Simulation summary

[r2SCAN+rVV10] CuPt-ordered InGaAs2 [R3m]: average volume per atom = 25.4 Å³/atom
[PBEsol] Na2PbO2 [P2_12_12_1]: average volume per atom = 16.7 Å³/atom
[PBEsol] antiperovskite Fe3NiN, at p = 4.5 GPa: average volume per atom = 9.9 Å³/atom
[PBE] LiCuB2Si2 [P-3m1], at p = 3 GPa: average volume per atom = 12.0 Å³/atom